{"compound": "hexagonal Ca3BPO3", "space_group": "P6_3/mmc", "method": "PBEsol", "elastic stiffness coefficient c33 [GPa]": 101.8, "elastic stiffness coefficient c44 [GPa]": 36.13, "νH": 0.228, "isotropic aggregate VP [km s⁻¹]": 6.983, "S-wave velocity of the polycrystalline material [km s⁻¹]": 4.144, "θD^el [K]": 541.1}